CaCuFTe (P4/nmm, no. 129) by r²SCAN → ΔE(VB1–VB2) 0.00 eV
CoIrPtTi (Pmmm, no. 47) by r²SCAN → net spin moment 0.00 Bohr magnetons per atom